crystal  symmetry  method  electrons per atom (filled shells, N 2p)  band centre from the valence band top (filled shells, N 2p) [eV]
C12H16N2O  P-1  r2SCAN+rVV10  3.3  -5.77